Q: What does DFT-r2SCAN give for a self-trapped electron in PbTi2O6 (C2/m) (remark: no self-trapped carrier was found)?
A: The polaron binding energy is 0.00 eV.

Q: What does DFT-r2SCAN give for Be on C's site next to Be on C's site in C (Fd-3m)?
A: The binding energy for Be_C× + Be_C• → (Be_C–Be_C)• (> 0 is attractive) is 2.83 eV, the binding energy for Be_C× + Be_C× → (Be_C–Be_C)× (> 0 is attractive) is 2.73 eV, the binding energy for Be_C′ + Be_C× → (Be_C–Be_C)′ (> 0 is attractive) is 2.64 eV and the binding energy for Be_C′ + Be_C′ → (Be_C–Be_C)′′ (> 0 is attractive) is 1.95 eV.

Q: What does r2SCAN+rVV10 give for the (001) surface of La6As3PS2 (C2/m) (ending in half a plane of As over La and S)?
A: The work function φ is 2.93 eV.

Task: estimate the r2SCAN+U result for the (001) surface of MgMn2O4 (I41/amd) (ending in half a plane of Mg over Mn2O4, from the bulk band edges).
Answer: E_vac − E_CBM 3.88 eV

Q: What does DFT-r2SCAN give for a (010)-oriented surface of GaTi3C (Cmcm) (terminated by 2 Ti over Ti)?
A: The work function φ is 3.72 eV.

Q: What does DFT-r2SCAN give for a (111)-oriented surface of ordered W0.5Mo0.5 (Fd-3m) (terminated by Mo over W)?
A: The work function φ is 4.11 eV.

Q: What does r2SCAN with HSE06 band edges give for interstitial Se in defect chalcopyrite HgAl2Se4 (I-4)?
A: The no. of unpaired e⁻ (charge +2) is 0.00, the no. of unpaired e⁻ (charge +1) is 1 and the no. of unpaired e⁻ (charge 0) is 0.00.

Q: What does DFT-r2SCAN give for a (01-11)-oriented surface of NbRb2F6 (P-3m1) (terminated by 2 F over F, from the bulk band edges)?
A: The E_vac − E_CBM is 2.89 eV.

Task: estimate the r2SCAN+rVV10 with HSE06 band edges result for O-site F (F_O) in paralaurionite (lead hydroxychloride) (in the growth that favours it most) (remark: further charges may be stable).
Answer: ΔEf(q = +1) with the Fermi energy at the VBM -0.59 eV and ΔEf(q = -1) with the Fermi energy at the VBM 5.11 eV

Task: estimate the r2SCAN with HSE06 band edges result for Ca-site Li (Li_Ca) in anorthite (CAS2) (P-1) (site 2i at 0.19 0.08 0.08, in the growth that favours it most) (remark: further charges may be stable).
Answer: ΔEf(q = 0) with the Fermi energy at the VBM 1.96 eV and ΔEf(q = -1) with the Fermi energy at the VBM 3.81 eV

Task: estimate the r2SCAN with HSE06 band edges result for Ca-site Nd (Nd_Ca) in lithium calcium germanate (I-42m) (in the growth that favours it most).
Answer: ΔHf (EF = E_VBM + Eg/2) -0.41 eV

Task: estimate the DFT-HSE06 result for a vacancy–H defect pair (V_Sn–H_i) in α-tin monoxide (P4/nmm).
Answer: binding energy for V_Sn′′ + H_i• → (V_Sn–H_i)′ (> 0 is attractive) 1.70 eV

Q: What does DFT-HSE06 give for Ge migration by the interstitial mechanism in Ga2O3 (C2/m) (β-phase, charge +4) (remark: In r2SCAN a form with the displaced host atom further from the guest, or the host further rearranged, lies up to 0.1 eV below the lowest compact form)?
A: The migration barrier along [0 0 1] is 0.87 eV.

Task: estimate the r2SCAN with HSE06 band edges result for Si vacancy in Ca2Mg2GeSi (P4mm) (in the growth that favours it most) (remark: further charges may be stable).
Answer: ΔEf(q = +2) with the Fermi energy at the VBM 0.93 eV, ΔEf(q = +1) with the Fermi energy at the VBM 1.38 eV and ΔEf(q = 0) with the Fermi energy at the VBM 1.87 eV

Task: estimate the DFT-r2SCAN result for a Si–vacancy defect pair (Si_Ga–V_P) in gallium phosphide (remark: Si_Ga–v_P can rearrange into a lower defect).
Answer: metastable (2+/+) level relative to the valence band maximum 0.59 eV and metastable (+/0) level relative to the valence band maximum 0.54 eV

Q: What does DFT-r2SCAN give for a (10-1)-oriented surface of Gd2GeO5 (P21/c) (terminated by O over O and O)?
A: The magnetic moment within the atomic spheres of the uppermost Gd atoms is 6.84 μ_B.

Task: estimate the r2SCAN+U result for a (100)-oriented surface of nickel aluminate (P4122) (terminated by half a plane of Ni2O4 over NiAl3O4, from the bulk band edges).
Answer: E_vac − E_CBM 2.00 eV

Task: estimate the r2SCAN with HSE06 band edges result for As-site O (O_As) in ordered MgSiAs1.5P0.5 (C2) (site 2a at 0 0.7 0).
Answer: no. of unpaired e⁻ (charge +1) 0.00, no. of unpaired e⁻ (charge 0) 1 and no. of unpaired e⁻ (charge -1) 0.00

Q: What does DD-RSH-CAM give for interstitial Ge in GeS2 (I-42d)?
A: The (4+/2+) level relative to the valence band maximum is 0.15 eV, the (4+/2+) level's depth below the conduction band minimum is 4.27 eV, the (2+/0) level relative to the valence band maximum is 2.22 eV, the (2+/0) level's depth below the conduction band minimum is 2.20 eV, the (0/2-) level relative to the valence band maximum is 3.17 eV and the (0/2-) level's depth below the conduction band minimum is 1.25 eV.

Q: What does DFT-HSE06 give for a (001)-oriented surface of PdBa2O3 (Immm) (terminated by O over Ba, from the bulk band edges)?
A: The valence band maximum below the vacuum level is 3.27 eV.

Task: estimate the DFT-r2SCAN result for Hf on In's site next to Mo on In's site in bixbyite In2O3 (Ia-3) (remark: Hf_In–Mo_In(+4) may not be converged).
Answer: binding energy for Hf_In• + Mo_In••• → (Hf_In–Mo_In)•••• (> 0 is attractive) -0.93 eV

Task: estimate the DFT-r2SCAN result for a (011)-oriented surface of FeMnSc (Imma) (terminated by Fe over Sc).
Answer: work function φ 3.47 eV

Q: What does DFT-HSE06 give for the (311) surface of Ni4TiGeO8 (F-43m) (ending in half a plane of Ni over 4 O and Ti, from the bulk band edges)?
A: The E_vac − E_CBM is 2.37 eV.

Task: estimate the DFT-r2SCAN result for a (111)-oriented surface of NiCo3 (Pm-3m) (terminated by NiCo3 over NiCo3).
Answer: specific surface energy 2.31 J/m^2

Q: What does r2SCAN+rVV10 with HSE06 band edges give for Mg vacancy in Mg2Cd3TeS4 (I-4m2) (remark: further charges may be stable)?
A: The no-phonon line energy for electron trapping by the defect in charge state -1 is 1.23 eV, the relaxation energy for electron capture in charge state -1 is 0.53 eV, the average phonon energy for electron capture in charge state -1 is 25 meV, the Huang–Rhys factor S (lower bound, electron capture, q = -1) is 20.9, the classical barrier for electron capture by multiphonon emission at a center of charge -1 is 0.23 eV and the emission peak energy for radiative electron capture in charge state -1 is 0.70 eV.

Task: estimate the DFT-r2SCAN result for a random alloy of La0.762Nd0.238AlO3 (Pm-3m).
Answer: mean nearest-neighbour La–O distance 2.68 Å and mean nearest-neighbour Nd–O distance 2.66 Å

Task: estimate the r2SCAN+rVV10 result for the (010) surface of SbSe2 (C2/m) (ending in SbSe2 over SbSe2, from the bulk band edges).
Answer: valence band maximum below the vacuum level 5.20 eV

Q: What does r2SCAN+rVV10 give for a random solid solution of Zn0.875Cd0.125GeAs2 (I-42d)?
A: The average volume per atom is 22.6 A^3/atom.

Task: estimate the r2SCAN+rVV10 with HSE06 band edges result for Tm on Dy's site in RbDyS2 (R-3m) (in the growth that favours it most).
Answer: ΔHf (EF = E_VBM + Eg/2) 0.02 eV

Task: estimate the r2SCAN+rVV10 with HSE06 band edges result for In-site Sr (Sr_In) in indium arsenide (in the growth that favours it most).
Answer: ΔEf(q = +1) with the Fermi energy at the VBM 2.27 eV, ΔEf(q = 0) with the Fermi energy at the VBM 2.25 eV and ΔEf(q = -1) with the Fermi energy at the VBM 2.62 eV

Q: What does DFT-r2SCAN give for the (101) surface of Zr2Cu (I4/mmm) (ending in half a plane of Cu over Zr)?
A: The specific surface energy is 1.99 J/m^2.

Task: estimate the DFT-r2SCAN result for a (100)-oriented surface of Zr2MgO5 (Cmcm) (terminated by Zr2MgO5 over Zr2MgO5).
Answer: shift of the outer Mg atoms toward the vacuum, relative to the slab midplane -0.20 Å and shift of the outer Zr atoms toward the vacuum, relative to the slab midplane -0.07 Å